{"formula": "amorphous Si3N4 with 4.3 NH2 and 4.3 NH per nm²", "case": "H2O adsorbed on a full inhibitor layer of methanesulfonic acid (bound by MeSO3H + NH2* → CH3SO3* + NH3; 3.4 per nm²), 1.16 nm² cell", "xc": "transition-state theory on r2SCAN+rVV10", "remark": "this method missed its lab check on layers' densities and losses; one patch of a glass that a learned potential made; the slab has a lower form", "Arrhenius activation energy E_a,des for desorption of the intact molecule, T = 250 °C [eV]": 0.51, "log10 of the pre-exponential for desorption of the adsorbed molecule without reaction, in s⁻¹, at 250 °C": 15.6, "base-10 logarithm of the rate constant for desorption of the intact molecule in s⁻¹ at 150 °C": 9.5, "base-10 logarithm of the rate constant for desorption of the intact molecule in s⁻¹ at 250 °C": 10.7, "base-10 logarithm of the rate constant for desorption of the intact molecule in s⁻¹ at 350 °C": 11.5, "base-10 logarithm of the rate constant for desorption of the intact molecule in s⁻¹ at 450 °C": 12.0}